Calculated properties

We ran r²SCAN+rVV10 on CF4 adsorbed on bare α-quartz SiO2(0001), closed by siloxane bridges (coverage 0.70 per nm², intact) and found that its shortest non-bonded adsorbate F to surface O distance is 3.04 angstrom and its largest adsorption-induced change in C-F bond length is 0.000 angstrom.